Simulation summary

[optB88-vdW//rev-vdW-DF2] CHCHCHCHCH* dissociation to CHCHCCHCH* + H* at the (110) surface of molybdenum (remark: not checked against measurements): reaction energy (each species adsorbed separately) = -0.42 eV
[detailed balance with unit sticking on r2SCAN+rVV10//rev-vdW-DF2] CH3CH2CH3 on the Si-terminated (10-12) surface of TaSi2 (remark: the same calculation in rev-vdW-DF2 missed its lab check on binding energies): log10 of the desorption rate constant in s⁻¹ (200 °C) = 11.8, log10 of the desorption rate constant in s⁻¹ (300 °C) = 12.2, log10 of the desorption rate constant in s⁻¹ (400 °C) = 12.5
[r2SCAN+rVV10] 6-atom nickel cluster on oxygen-covered Ru(0001) (1/4 monolayer, hcp hollows, 2×2), lowest-energy structure found, unreacted with the surface (remark: this method missed its lab check; a larger cell may hold a lower, longer shape; rests on an intact structure that is metastable against reacting with the surface; the program warned about an electronic state; the slab's magnetism may be an artefact): binding energy per atom against isolated adatoms (positive if bound) = 0.65 eV, energy to detach one atom as an isolated adatom = 0.67 eV, energy per atom relative to the bulk metal = 0.74 eV, binding energy per atom against free atoms (positive if bound) = 4.11 eV, energy to split into adsorbed clusters of 4 and 2 atoms = 0.81 eV, energy to split into adsorbed clusters of 3 and 3 atoms = 0.44 eV
[LDA on r2SCAN+rVV10 geometries] (001)-oriented polar orthorhombic Hf0.5Zr0.5O2 film (space group Pca2_1) between two short-circuited CoAl(110) electrodes, 8 cation planes thick, ordered alloy, CsCl-type CoAl strained to fit the film, abrupt single-domain model, polarization counted from cubic fluorite, polarized from bottom to top, with one O moved from the film's outermost layer into the electrode at the bottom interface, one per 79 Å², neutral cell (remark: not checked against measurements; the electrode is strained by up to 6.9%; an unfinished lab check has two electrodes in the wrong order): energy to move that O into the electrode = 3.12 eV
[HSE06 on r2SCAN geometries] non-crystalline InGaZnO4, Ga atom (bonded to 4 O at 1.81 to 1.86 Å), defect-free, melt-quenched sample 8 (remark: such values missed their lab check; a learned potential made the glass; the sign means little, as η is near 1): quadrupole coupling C_Q of ⁷¹Ga = -14.8 MHz
[DFT (LDA)] aluminum- and niobium-codoped HfO2, space group Pbcn (No. 60), cation-site fractions 12.5% Al and 12.5% Nb, relaxed lattice parameters and positions (zero stress), one Hf24Al4Nb4O64 SQS, no configurational averaging (remark: not checked against measurements): energy relative to the polar Pca21 phase = 43.5 meV per formula unit
[PBE0-D3(BJ)] gaseous SeF: dipole moment = 1.42 D, HOMO energy = -7.00 eV, calculated HOMO-LUMO gap = 2.57 eV, zero-point energy = 4.2 kJ/mol, standard entropy at 298 K = 234 J/(mol K), harmonic wavenumber of the strongest infrared band = 706 cm-1
[LAK + Boltzmann transport with a constant relaxation time] Ta5N6 (tantalum nitride) [P6_3/mcm, No. 193], r2SCAN-optimized geometry (remark: the same calculation in r2SCAN missed its lab check on Hall coefficients for a constant mean free path; a component's sign depends on the scattering that is assumed): ordinary weak-field Hall coefficient at 295 K (negative if electron-like) (field along a) = -7.83 ×10⁻¹⁰ m³/C, ordinary weak-field Hall coefficient at 295 K (negative if electron-like) (field along c) = -2.02 ×10⁻¹⁰ m³/C, ordinary weak-field Hall coefficient at 295 K (negative if electron-like) (averaged over directions) = -5.89 ×10⁻¹⁰ m³/C
[transition-state theory on r2SCAN+rVV10] methylated amorphous SiO2 with 2.8 × 10¹⁴ Si-CH3/cm² and 1.4 × 10¹⁴ OH/cm² (SiOCH model), reaction O-[C3H9Si]* + AlCl3 → O-AlCl2* + [C3H9Si]Cl at a full inhibitor layer of (dimethylamino)trimethylsilane (bound by SiMe3(NMe2) + H* → SiC3H9* + C2H7N; 0.7 per nm²), A = 1.45 nm², P = 10 Pa (remark: not checked against measurements; one patch of a glass that a learned potential made; the slab may have a lower form; with estimated vibrations): log10 of the rate constant of desorption of the gaseous product in s⁻¹ (250 °C) = 9.5, log10 of the reaction probability per collision (250 °C) = -7.0
[PBE0-D3(BJ)] gaseous AlBr3(AsH3): dipole moment = 5.03 D, HOMO energy = -8.03 eV, calculated HOMO-LUMO gap = 6.83 eV, zero-point energy = 74.0 kJ/mol, standard entropy at 298 K = 426 J/(mol K), harmonic wavenumber of the strongest infrared band = 471 cm-1
[r2SCAN+rVV10] otherwise H-covered Si(110), band of the wag of SbH2 bonded to Si (mixed with the motion of the slab's own bonds; one mode per cell) at the reacting site after the step SbH3(g) → SbH2* + H* (at two bonded surface atoms (bare Si and bare Si)), 1.3 nm² cell (remark: not checked against measurements; this method's intensities are noisy on Si and Ge, and weak ones by twofold or more; the product may have lower forms): infrared intensity (per cell, field normal to the surface) = 5.7 km/mol
[RPBE + transition-state theory with a kT/h prefactor] a C dangling bond (backed by three Si) near the interface of SiO2 on the polar faces of 4H-SiC, 0.8 Å into the 4H-SiC from interface 2, the C face, (000-1), of 4H-SiC against SiO2, total charge 0, reaction: C-H + H′2 → C-H′ + HH′ (remark: one path at one site in one model; the same calculation in HSE06 missed its lab check): log10 of the zero-point-corrected forward rate per second (at 125 °C) = -31.3, log10 of the zero-point-corrected forward rate per second (at 400 °C) = -13.0, log10 of the zero-point-corrected reverse rate per second (at 125 °C) = -31.3, log10 of the zero-point-corrected reverse rate per second (at 400 °C) = -13.0
[DFT-HSE06] monoclinic HfO2 [P21/c], Co on Hf's site, with the pure elements as reservoirs (remark: a hybrid suits this metal reservoir poorly; not checked against measurements): formation energy with Fermi level in mid gap = 7.22 eV, most stable charge with Fermi level in mid gap = -2 e, formation energy with Fermi level at valence band top (charge +1) = 9.47 eV, formation energy with Fermi level at valence band top (charge 0) = 9.92 eV, formation energy with Fermi level at valence band top (charge -1) = 10.75 eV, formation energy with Fermi level at valence band top (charge -2) = 12.90 eV
[LC-ωPBE-D3(BJ)/SMD//B3LYP-D4] aqueous cleavage of the Si-O bond of Si(OPO(OH)2)(OSiH3)2-OSiH3 (a cluster model of SiO2) by acid hydrolysis with H3O⁺, 3 additional explicit water molecules, 1 M etchant, associative mechanism (remark: this method missed its lab check; probably too high, as the hydronium must stay beside the bond): Gibbs energy of the product complex relative to the separated reactants (25 °C) = 27.8 kJ/mol
[r2SCAN+rVV10//rev-vdW-DF2] the reaction RuH2(PF3)4* → RuH(PF3)4* + H* on Ru/Si-terminated CsCl-type RuSi(110) (remark: this method puts whole depositions too far uphill): reaction energy (each species adsorbed separately) = -0.18 eV
[DFT-HSE06] beta-silicon nitride, silicon self-interstitial, charge -3, spin 1/2, about C3h symmetry, nucleus: N with 3 Si at 1.74 to 1.76 Å, 3.77 Å from the atom with the most spin, mean of 6 alike: isotropic ¹⁴N hyperfine coupling a = 0.05 MHz, axial ¹⁴N hyperfine coupling b (A∥ = a + 2b) = 0.25 MHz, quadrupole coupling eQVzz/h of ¹⁴N = -2.45 MHz, field-gradient asymmetry η = 0.07, net spin on the atom (in its Voronoi cell) = 0.009 electrons, net p spin on the atom (in its PAW sphere) = 0.002 electrons